First-principles data

Calculations on NbNiSi (I4/mmm) with HSEsol+SOC yield a calculated band gap of 0.00 eV. With SevenNet-0 (machine-learned potential), we obtain for Cd2Mg3ZnTe6 (P1) a bulk modulus of 36 GPa.